At the r2SCAN+rVV10 level, a 4-atom Re cluster on bare RuAl(110) (unreacted with the surface) (remark: this method missed its lab check; the slab's magnetism may be an artefact) shows a flat-lying to heaped or upright conversion energy of 1.92 eV.
At the HSE06+D3(BJ)//r2SCAN+rVV10 level, a 4-atom Ni cluster on β-Si3N4(10-10) with 4.5 NH2 and 4.5 NH per nm² (unreacted with the surface) (remark: the same calculation in r2SCAN+rVV10 missed its lab check; an atom lies within the surface; a lower flat form between the capping groups may have been missed; the program warned about an electronic state) shows a flat-lying to heaped or upright conversion energy of -0.40 eV.
According to RPBE, a 4-atom Fe cluster on TiN(111), with a full layer of F in the places of the next N (unreacted with the surface) (remark: the same calculation in r2SCAN+rVV10 missed its lab check; rests on an intact structure that is metastable against reacting with the surface; an idealized termination) has a flat-lying to heaped or upright conversion energy of -0.50 eV.
According to r2SCAN+rVV10, antimony cluster (n = 3) on a bare InP(110) substrate (unreacted with the surface) (remark: this method missed its lab check) has a flat-lying to heaped or upright conversion energy of 0.68 eV.
According to RPBE, rhenium cluster (n = 5) on a bare TiC(100) substrate (unreacted with the surface) (remark: the same calculation in r2SCAN+rVV10 missed its lab check) has a flat-lying to heaped or upright conversion energy of -0.07 eV.
According to PBEsol, Nb_3 on clean monoclinic HfO2(-111) (unreacted with the surface) (remark: the same calculation in r2SCAN+rVV10 missed its lab check; the heaped form may be barely stable, or a saddle) has a flat-lying to heaped or upright conversion energy of 2.07 eV.
At the r2SCAN+rVV10 level, antimony cluster (n = 2) on a bare NiAl(110) substrate (unreacted with the surface) (remark: this method missed its lab check) shows a flat-lying to heaped or upright conversion energy of 2.84 eV.
According to r2SCAN+rVV10, a 4-atom Sb cluster on bare Ge(100), with buckled dimers (p(2×2)) (unreacted with the surface) (remark: this method missed its lab check) has a flat-lying to heaped or upright conversion energy of 0.34 eV.
At the r2SCAN+rVV10 level, a 6-atom Zn cluster on single-layer hexagonal BN (unreacted with the surface) (remark: this method missed its lab check; a larger cell may hold a lower, longer shape) shows a flat-lying to heaped or upright conversion energy of -0.19 eV.
According to r2SCAN+rVV10, a cluster of 2 Zn atoms on a MoTe2 monolayer (unreacted with the surface) (remark: this method missed its lab check) has a flat-lying to heaped or upright conversion energy of 0.25 eV.
At the rev-vdW-DF2 level, magnesium cluster (n = 4) on a bare GaN(10-10) substrate (unreacted with the surface) (remark: the same calculation in r2SCAN+rVV10 missed its lab check) shows a flat-lying to heaped or upright conversion energy of 0.35 eV.
At the r2SCAN+rVV10 level, a 3-atom Mg cluster on bare wurtzite ZnO(10-10) (unreacted with the surface) (remark: this method missed its lab check; a larger cell may hold a lower, longer shape; rests on an intact structure that is metastable against reacting with the surface) shows a flat-lying to heaped or upright conversion energy of 0.47 eV.
According to RPBE, 2-atom zinc cluster on the (111) surface of iridium (unreacted with the surface) (remark: the same calculation in r2SCAN+rVV10 missed its lab check) has a flat-lying to heaped or upright conversion energy of 0.74 eV.
According to r2SCAN+rVV10, the Bi_4 cluster on the bare CoSi2(111) surface, Si-Co-Si trilayer termination (unreacted with the surface) (remark: this method missed its lab check; a larger cell may hold a lower, longer shape) has a flat-lying to heaped or upright conversion energy of 1.07 eV.
At the RPBE level, a 6-atom Pd cluster on W(110), with half a layer of O in threefold hollows (2×1) (unreacted with the surface) (remark: the same calculation in r2SCAN+rVV10 missed its lab check; a larger cell may hold a lower, longer shape; the flat form isn't level) shows a flat-lying to heaped or upright conversion energy of 0.98 eV.
According to RPBE, 4-atom niobium cluster on the (111) surface of platinum (unreacted with the surface) (remark: the same calculation in r2SCAN+rVV10 missed its lab check) has a flat-lying to heaped or upright conversion energy of 0.97 eV.